Calculated properties

| formula | space group | method | result |
|---|---|---|---|
| tetragonal RhCoZrMg | P4̄2m, tetragonal | r2SCAN | density of states within about 0.4 eV of the Fermi level 0.379 states/eV per atom; shear modulus (Hill average) 66.27 GPa; Young's modulus (Hill average) 172.7 GPa; elastic constant C11 219.6 GPa; elastic constant C12 133.0 GPa; elastic constant C13 92.63 GPa |
| LiAlSnSe4 | I-4 | EV93 | extinction coefficient at 193 nm 1.776; long-wavelength refractive index (mean over directions) 2.333; birefringence (extraordinary less ordinary index) 0.102 |
| tetragonal Ga₃Co₄Cr | P4/mmm, tetragonal | PET-OMat-S (machine-learned potential) | elastic constant C44 108.2 GPa; Poisson's ratio (Hill average) 0.313; longitudinal speed of sound in a polycrystal 5.660 km/s; transverse speed of sound in a polycrystal 2.951 km/s; elastic Debye temperature 430.6 K |
| orthorhombic lanthanum monogermanide (LaGe) | Cmcm, orthorhombic | PET-MAD-S 1.6 (machine-learned potential) | shear modulus (Hill average) 21.59 GPa; Young's modulus (Hill average) 57.47 GPa; Poisson's ratio (Hill average) 0.331; longitudinal speed of sound in a polycrystal 3.605 km/s; transverse speed of sound in a polycrystal 1.812 km/s; elastic Debye temperature 202.4 K |